DFT results

Zr-doped Σ3 (112)[11̄0] symmetric tilt grain boundary of fcc Al, solute on the Al site 3.1 Å away from the interface plane, boundary area of 0.78 nm² per solute atom
functional: r2SCAN
remark: this method missed its lab check; may depend on the cell's size
ΔE_seg (bulk Al substitutional reference, negative = exothermic segregation): -0.29 eV